Computed values

lead metasilicate (PbSiO₃) (Pm3̄m), in the PbGeO₃ lattice; GGA-PBEsol; computed E_gap: 0.85 eV
Cd2InAl3O8 (Cm); GGA-PBE (remark: doubtful: it includes the strain energy of another functional's geometry); formation energy: -2.04 eV per atom